First-principles data

compound & space group & system & method & remark & result \\
\hline
the gas-phase reaction Li(allyl) → Li + allyl & - & - & a collision-limit estimate on ωB97M-V//PBE0-D3(BJ) & not checked against measurements & log10(k∞,max/s⁻¹) at 200 °C -7.7; log10(k∞,max/s⁻¹) at 300 °C -3.5; log10(k∞,max/s⁻¹) at 400 °C -0.6 \\
isolated neutral Sc–Sb atom pair & - & lowest-energy electronic solution found, vs. two non-interacting atoms & scalar-relativistic MP2 & not checked against measurements & E$_{int}$ at R = 2 Å 0.887 eV; E$_{int}$ at R = 2.2 Å -1.299 eV; E$_{int}$ at R = 2.4 Å -2.003 eV \\
Al–ligand bond breaking on Al-terminated Al$_3$Ta(110) (Al(N(CH$_3$)$_2$)(C$_2$H$_5$)* → Al(N(CH$_3$)$_2$)* + C$_2$H$_5$*) & - & - & harmonic transition-state theory on r2SCAN+rVV10//rev-vdW-DF2 & the same calculation in rev-vdW-DF2 missed its lab check on barriers; the saddle has no imaginary mode on a rigid slab & log₁₀ of the forward rate constant k$_f$ (s⁻¹) at 200 °C 2.3; log₁₀ of the forward rate constant k$_f$ (s⁻¹) at 300 °C 4.4; log₁₀ of the forward rate constant k$_f$ (s⁻¹) at 400 °C 5.8; base-10 logarithm of the per-site reverse rate constant in s⁻¹ at 300 °C and unit coverages 12.6 \\
charge-compensated Y-doped tetragonal HfO$_2$ (P42/nmc) with Y on 6.25% of cation sites and vacancies on 1.56% of O sites & - & in-plane cell vectors of the polar phase's (001) plane scaled by +1% biaxial strain, own orientation of lowest energy, one special quasi-random Hf$_{30}$Y$_2$O$_{63}$ cell & r2SCAN+rVV10 & the tetragonal cell is distorted, and is tetragonal only on average & average Born effective charge of Y 3.95 e; average Born effective charge of Hf 5.15 e; average Born effective charge of O -2.58 e \\
gas-phase dissociative electron attachment e⁻ + HfCpMe2 → HfMe2 + Cp⁻ & - & - & PBE0-D3(BJ)//ωB97X-D3(BJ) & not checked against measurements; the spin-orbit correction may lower a closed shell slightly too much & 0 K thermochemical limit for the reaction 2.70 eV \\
t-phase (P42/nmc) Hf$_{0.5}$Zr$_{0.5}$O$_2$ with Ge dopants on 3.12% of cation sites and non-charge-compensating vacancies on 1.56% of O sites & - & zero external stress, random alloy modelled by one Zr$_{16}$Hf$_{15}$GeO$_{63}$ SQS & PBEsol & the same calculation in r2SCAN+rVV10 missed its lab check; the tetragonal cell is distorted, and is tetragonal only on average & energy referenced to the polar Pca21 structure 26.3 meV per formula unit \\
gaseous InCl(OtBu) & - & name: (tert-butoxo)chloroindium & ωB97M-V//ωB97X-D3(BJ) & not checked against measurements; the ion is at best metastable & IP_ad 7.39 eV \\
H:Si$_{0.5}$Ge$_{0.5}$(100)-(2×1) with both atoms of every dimer singly H-terminated & - & C atom (in C5H3F6O2; bonded to 2 C and O) of reacted hexafluoroacetylacetone (enol) (turned into C5H3F6O2 (with H from the slab, on Si)), surface concentration Γ = 0.82 nm⁻² & r2SCAN+rVV10 & one random arrangement of the alloy; other products may be lower & C-C bond length (min) 1.34 angstrom; longest C–C bond length 1.51 angstrom; length of the C–O bond 1.34 angstrom; vertical position with respect to the top non-H surface atom prior to adsorption 3.5 angstrom \\
isolated neutral V–Ga atom pair & - & lowest state identified, spin-unrestricted SCF & scalar-relativistic MP2 & unlike r2SCAN's & net number of unpaired electrons at 0.35 Å 0.00; net number of unpaired electrons at 1 Å 0.00; net number of unpaired electrons at 1.1 Å 0.00; net number of unpaired electrons at 1.2 Å 0.00; net number of unpaired electrons at 1.3 Å 0.00; net number of unpaired electrons at 1.4 Å 0.00 \\
tetragonal (P42/nmc) Hf$_{0.5}$Zr$_{0.5}$O$_2$ co-doped with Y on 3.12% and Sc on 3.12% of the cation sites, with compensating vacancies on 1.56% of the O sites & - & zero external stress, random alloy modelled by one Hf$_{15}$Zr$_{15}$YScO$_{63}$ SQS & LDA & the same calculation in r2SCAN+rVV10 missed its lab check & mean static relative permittivity at constant strain 41.1; lowest principal clamped static permittivity ε^S 20.8; intermediate principal static dielectric constant at constant strain 49.3; largest principal static relative permittivity ε^S 53.1 \\
2H-WS2 (P63/mmc) with V on 4.17% of the W sites (7.7×10²⁰ cm⁻³) & - & bulk layered crystal, periodic array of neutral dopants, at the undoped r2SCAN+rVV10 lattice, no spin-orbit coupling & r2SCAN on r2SCAN+rVV10 geometries & not checked against measurements & E$_{VBM}$ − E$_F$ of the pure host at equal hole concentration with a homogeneous compensating background charge 0.423 eV \\
Ir(111) with adsorbed CH$_2$CHCHCH$_2$ & - & - & r2SCAN+rVV10//rev-vdW-DF2 & the same calculation in rev-vdW-DF2 missed its lab check & E$_{ad}$ (negative = bound) -2.83 eV; reaction energy of formation from gaseous CH$_4$ and gaseous H$_2$ 2.51 eV \\
the reaction MoI4(g) + 2 H2(g) → Mo(s) + 4 HI(g) & - & - & RPBE//rev-vdW-DF2 & this method missed its lab check, putting depositions too far uphill & electronic energy change of the reaction, ΔE 1.13 eV; Δ$_r$G at 200 °C, p$_i$ = 1 bar for every gas 0.39 eV; Δ$_r$G at 300 °C, p$_i$ = 1 bar for every gas 0.26 eV; Δ$_r$G at 400 °C, p$_i$ = 1 bar for every gas 0.13 eV \\
OH-terminated amorphous HfO$_2$ (6.7 OH nm⁻²) & - & (cyclopentadienyl)tris(dimethylamido)hafnium adsorbed on a full inhibitor layer of isopropanol (bound by iPrOH + OH* → C3H7O* + H2O; 5.0 per nm²), less one molecule per cell,, surface cell area 1.19 nm² & rev-vdW-DF2//r2SCAN+rVV10 & not checked against measurements; one patch of a glass that a learned potential made & non-dissociative adsorption energy (negative if bound) -0.63 eV \\
alpha-aluminum oxide & - & Ru interstitial defect, lowest-energy configuration for each charge state & HSE06 & not checked against measurements & (2+/3+) CTL above the VBM 1.84 eV; pressure coefficient of the (+3/+2) transition level relative to the valence band maximum -22 meV/GPa; ∂(E$_{CBM}$ − ε(+3/+2))/∂P 73 meV/GPa \\
wurtzite AlN with silicon substituted on 6.25% of cation sites and a compensating cation-vacancy concentration of 2.08% of cation sites & - & σ = 0, Al$_{44}$Si$_3$N$_{48}$ SQS (one configuration), homogeneous P reversal, wurtzite → h-BN-like → inverted wurtzite & r²SCAN & the same calculation in r2SCAN+rVV10 missed its lab check; real films switch at far lower fields & forward-switching intrinsic E$_c$, from the steepest gradient of the energy–polarization path 32.1 MV/cm; backward intrinsic coercive field (maximum-slope estimate from the switching path) 32.1 MV/cm \\
In4AsP3 & P-43m & interstitial N, an ordered alloy, with the pure elements as reservoirs & r2SCAN+rVV10 with HSE06 band edges & a lower state may be missing; not checked against measurements & defect formation energy with E$_F$ halfway between the VBM and CBM 2.20 eV; equilibrium charge state for a mid-gap Fermi level 0.00 e \\
substitutional Ru at the Al site 2.7 Å below the Al-terminated γ-TiAl(110) surface & - & planes indexed using the cell with four atoms & BEEF-vdW on rescaled rev-vdW-DF2 geometries & the same calculation in rev-vdW-DF2 missed its lab check on pure metals & substitutional energy of Ru at the Al site (μ_Ru and μ_Al from the pure solids) -0.17 eV; ΔE$_{seg}$ (this site minus the equivalent site at 5.5 Å depth) 0.00 eV \\
interstitial H in amorphous InGaZnO4 (cooled at 3 K/ps) & - & 168-atom sample no. 2 & HISS + transition-state theory with r2SCAN prefactors & a learned potential made the glass; the activation energy is too high, to judge by measurements; the highest saddle's energy is only estimated & effective activation energy of defect diffusion, charge state +1, 100 to 400 °C 1.44 eV; log10 of the diffusion pre-exponential factor D$_0$ in cm²/s, charge state +1, 100 to 400 °C -0.9 \\
SiCl on Rh(211) & - & supercell area of 1.07 nm² & r2SCAN+rVV10//rev-vdW-DF2 & the surface itself rearranges; at best metastable in rev-vdW-DF2; a forced packing, past saturation; the slab's lower magnetic state isn't used & mean energy of formation per adspecies at a surface density of 13.1 nm⁻², relative to SiH$_4$(g), HCl(g) and H$_2$(g) -2.05 eV \\
HfZn$_{22}$ & Fd-3m & - & r2SCAN+rVV10//rev-vdW-DF2 & not checked against measurements & Δ$_f$H at T = 298 K within the harmonic approximation -0.059 eV/atom \\
reactant complex of the gas-phase protolysis Ir(C2H4)2Cp + HCOOH → Ir(C2H4)2(HCOO) + CpH & - & multiplicity = 1 & ωB97X-D3(BJ) & - & Ir-C internuclear distance for the bond broken in going from reactants to products 2.19 angstrom; Mayer bond order (MBO) of the Ir–C bond cleaved during the reaction 2.01; H-O internuclear distance for the bond broken in going from reactants to products 0.99 angstrom; Mayer bond order (MBO) of the H–O bond cleaved during the reaction 0.86; Ir-O internuclear distance for the bond formed in going from reactants to products 3.49 angstrom; Mayer bond order of the Ir–O bond formed in the reaction 0.00 \\
elementary step CH$_3$NH* + * → CH$_2$NH* + H* on TaSi$_2$(10-12) with Si termination & - & - & harmonic transition-state theory on optB88-vdW//rev-vdW-DF2 & the same calculation in rev-vdW-DF2 missed its lab check on barriers & log₁₀ of the forward rate constant k$_f$ (s⁻¹) at 200 °C -3.5; log₁₀ of the forward rate constant k$_f$ (s⁻¹) at 300 °C -0.7; log₁₀ of the forward rate constant k$_f$ (s⁻¹) at 400 °C 1.3 \\
the gas-phase dissociative electron attachment e⁻ + SiMe3(NC4H8) → SiMe2(NC4H8)⁻ + CH3 & - & ligand: pyrrolidino & CCSD(T)//ωB97X-D3(BJ) & not checked against measurements & 0 K thermochemical limit for the reaction 2.95 eV \\